Calculations on LaWB4 (Cmmm) with PET-OMat-S (machine-learned potential) yield a compression modulus of 196 GPa. With vdW-DF2, we obtain for the (001) surface of Ag2Cu3Al2 (C2/m) (13.8 Å film) (remark: doubtful: it includes the strain energy of another functional's geometry) a γ_surf of 0.58 J/m2.